{"formula": "hydroxylated (101) face of α-cristobalite SiO2 with 4.9 OH nm⁻² present as single silanols", "case": "band of the O-H stretch of hydrogen-bonded OH bonded to Si and Ta (one mode per cell) at the reacting site before the step Ta-O-H* + HfCl4 → Ta-O-HfCl3* + HCl (earlier: TaCl5 binds at O-H and loses Cl as HCl, then H2O replaces the grafted group's Cl with OH, releasing HCl (four times)), computational cell 1.6 nm² in area", "xc": "DFT-PBEsol", "remark": "such values missed their lab check in r2SCAN+rVV10", "harmonic wavenumber [cm-1]": 3301}